Simulation summary

* α-cristobalite SiO2(101) surface with 4.9 single silanol groups per nm², C atom (in a molecule with no bond to the surface; bonded to 2 H, O and C; one of 2 alike) of intact adsorbed SiHMe(OEt)2, adsorbed at an areal density of 0.61/nm²: r2SCAN ΔSCF on r2SCAN+rVV10 geometries (remark: its lab check passed, but had no case like this) core-level C 1s binding energy (from the vacuum level of the adsorbate-free surface, calibrated to one measured line) 292.37 eV
* clean β-Si3N4(0001) slab, C atom (in C2H5; bonded to 3 H and C) of reacted C2H6 (split into C2H5 (on Si) and H (on N)), adsorbed at an areal density of 0.67/nm²: PBEsol ΔSCF on r2SCAN+rVV10 geometries (remark: its lab check passed, but had no case like this; the surface is metastable, as it has a lower form; other products may be lower) core-level C 1s binding energy (from the vacuum level of the adsorbate-free surface, calibrated to one measured line) 289.95 eV